DFT results

ordered In0.25Al0.75P0.5As0.5 (space group Pmm2, orthorhombic), +1.5% (010) biaxial strain; PBEsol; maximum first-shell bond length around aluminum 2.480 angstrom; strain perpendicular to the (010) plane -0.942 %
AlCl3 (space group C2/m), at 4 GPa; PBE+D3(BJ); maximum first-shell bond length around aluminum 2.302 angstrom; relative volume change -12.41 %
ordered Ga1.5Al0.5O3 (space group Cm, monoclinic), pressurized to 8 GPa; PBE; maximum first-shell bond length around aluminum 1.797 angstrom; relative volume change -4.473 %
PtNi2Al3 (space group Fmm2, orthorhombic), uniaxial strain ε = +1.2% along [100]; r2SCAN; maximum first-shell bond length around aluminum 2.468 angstrom; avg. transverse strain εT -0.304 %